## β-Ga2O3 (C2/m), interstitial N, net spin 1 μB at charge 0 and 0 μB at charge -1, in a metastable form at charge 0
HISS results
remark: such values missed their lab check
relaxation energy in charge state 0, from the equilibrium geometry of charge state -1: 1.60 eV
dimensionless Huang–Rhys coupling constant S for the defect relaxing in charge state 0 from its charge -1 geometry: 40
energy of the effective phonon mode at charge 0, 1D configuration coordinate for the 0/-1 transition: 36 meV
relaxation energy in charge state -1, from the equilibrium geometry of charge state 0: 1.90 eV
dimensionless Huang–Rhys coupling constant S for the defect relaxing in charge state -1 from its charge 0 geometry: 39
energy of the effective phonon mode at charge -1, 1D configuration coordinate for the 0/-1 transition: 45 meV

## baddeleyite-type HfO2, substitutional Ru impurity at the Hf site, net magnetization 1 μB (q = -3), 0 μB (q = -4), metastable geometry for q = -3
DD-r2SCAN results
remark: one charge is never the lowest (negative U); a lower electronic state was found; such values missed their lab check
relaxation energy in charge state -3, from the equilibrium geometry of charge state -4: 1.79 eV
relaxation energy in charge state -4, from the equilibrium geometry of charge state -3: 1.88 eV

## InGaZnO4 (P2/m), substitutional W impurity at the In site, with an ordered cation distribution, In sublattice site surrounded by 6 O at 2.19 Å on average, net spin moment 0 μB when the charge is +3 and 1 μB when it is +2
DFT (r2SCAN) results
remark: from an extrapolated curve; such values missed their lab check
relaxation energy in charge state +2, from the equilibrium geometry of charge state +3: 0.92 eV
dimensionless Huang–Rhys coupling constant S for the defect relaxing in charge state +2 from its charge +3 geometry: 45

## α-quartz SiO2, substitutional Br impurity at the O site, total magnetic moment 0 μB for q = +1 and 1 μB for q = 0
DD-r2SCAN results
remark: such values missed their lab check
relaxation energy in charge state +1, from the equilibrium geometry of charge state 0: 3.36 eV

## 4H-SiC (P63mc), Si interstitial, net magnetization 0 μB (q = +4), 1 μB (q = +3), metastable geometry for q = +3
DFT (r2SCAN) results
remark: one charge is never the lowest (negative U); an unsure charge correction; from an extrapolated curve; such values missed their lab check
relaxation energy in charge state +3, from the equilibrium geometry of charge state +4: 0.26 eV
dimensionless Huang–Rhys coupling constant S for the defect relaxing in charge state +3 from its charge +4 geometry: 3.7

## α-Al2O3 (R-3c), interstitial Au, net spin 0 μB at charge +1 and 1 μB at charge 0, in a metastable form at charge 0
HISS results
remark: one charge is never the lowest (negative U); it has rearranged away from the named sites; such values missed their lab check
relaxation energy in charge state +1, from the equilibrium geometry of charge state 0: 2.32 eV
dimensionless Huang–Rhys coupling constant S for the defect relaxing in charge state +1 from its charge 0 geometry: 60
energy of the effective phonon mode at charge +1, 1D configuration coordinate for the +1/0 transition: 34 meV
energy of the effective phonon mode at charge 0, 1D configuration coordinate for the +1/0 transition: 31 meV
emission bandwidth at 0 K for hole capture by a center of charge 0: 0.68 eV

## beta-Si3N4, Si interstitial, total magnetic moment 0 μB for q = +2 and 1 μB for q = +1
DD-r2SCAN results
remark: such values missed their lab check
relaxation energy in charge state +2, from the equilibrium geometry of charge state +1: 0.81 eV
dimensionless Huang–Rhys coupling constant S for the defect relaxing in charge state +2 from its charge +1 geometry: 16
energy of the effective phonon mode at charge +2, 1D configuration coordinate for the +2/+1 transition: 42 meV
relaxation energy in charge state +1, from the equilibrium geometry of charge state +2: 0.73 eV
dimensionless Huang–Rhys coupling constant S for the defect relaxing in charge state +1 from its charge +2 geometry: 24
energy of the effective phonon mode at charge +1, 1D configuration coordinate for the +2/+1 transition: 23 meV

## HfZrO4 (Pc), interstitial H, net spin 0 μB at charge +1 and 1 μB at charge 0
hybrid DFT (HSE06) results
remark: one charge is never the lowest (negative U); from an extrapolated curve; such values missed their lab check
relaxation energy in charge state 0, from the equilibrium geometry of charge state +1: 0.90 eV
dimensionless Huang–Rhys coupling constant S for the defect relaxing in charge state 0 from its charge +1 geometry: 18

## diamond cubic Si (Fd-3m), Au on Si's site next to In on Si's site, net spin 1 μB at charge +1 and 2 μB at charge 0
DFT (r2SCAN) results
remark: the spin is unsure; depends on the cell's size; such values missed their lab check
relaxation energy in charge state +1, from the equilibrium geometry of charge state 0: 0.02 eV
dimensionless Huang–Rhys coupling constant S for the defect relaxing in charge state +1 from its charge 0 geometry: 1.5
energy of the effective phonon mode at charge +1, 1D configuration coordinate for the +1/0 transition: 15 meV
relaxation energy in charge state 0, from the equilibrium geometry of charge state +1: 0.03 eV
dimensionless Huang–Rhys coupling constant S for the defect relaxing in charge state 0 from its charge +1 geometry: 1.8
energy of the effective phonon mode at charge 0, 1D configuration coordinate for the +1/0 transition: 17 meV

## bixbyite In2O3 (Ia-3), vacancy of In, on the In site with 6 O neighbours at a mean 2.19 Å, net spin 3 μB at charge +2 and 2 μB at charge +1
DD-r2SCAN results
remark: the same atoms are lower as another defect; the spin is unsure; such values missed their lab check
relaxation energy in charge state +2, from the equilibrium geometry of charge state +1: 1.06 eV
dimensionless Huang–Rhys coupling constant S for the defect relaxing in charge state +2 from its charge +1 geometry: 33
energy of the effective phonon mode at charge +2, 1D configuration coordinate for the +2/+1 transition: 28 meV
relaxation energy in charge state +1, from the equilibrium geometry of charge state +2: 1.17 eV
dimensionless Huang–Rhys coupling constant S for the defect relaxing in charge state +1 from its charge +2 geometry: 33
energy of the effective phonon mode at charge +1, 1D configuration coordinate for the +2/+1 transition: 31 meV

## wurtzite GaN, H interstitial defect, total magnetic moment 1 μB for q = 0 and 0 μB for q = -1
hybrid DFT (HSE06) results
remark: one charge is never the lowest (negative U); such values missed their lab check
relaxation energy in charge state 0, from the equilibrium geometry of charge state -1: 0.88 eV
dimensionless Huang–Rhys coupling constant S for the defect relaxing in charge state 0 from its charge -1 geometry: 21
energy of the effective phonon mode at charge 0, 1D configuration coordinate for the 0/-1 transition: 37 meV
relaxation energy in charge state -1, from the equilibrium geometry of charge state 0: 1.06 eV
dimensionless Huang–Rhys coupling constant S for the defect relaxing in charge state -1 from its charge 0 geometry: 23
energy of the effective phonon mode at charge -1, 1D configuration coordinate for the 0/-1 transition: 44 meV

## monoclinic ZrO2 (P21/c), Si on Zr's site, net spin 0 μB at charge 0 and 1 μB at charge -1, in a metastable form at charge 0
DD-r2SCAN results
remark: from an extrapolated curve; such values missed their lab check
relaxation energy in charge state -1, from the equilibrium geometry of charge state 0: 2.00 eV
dimensionless Huang–Rhys coupling constant S for the defect relaxing in charge state -1 from its charge 0 geometry: 69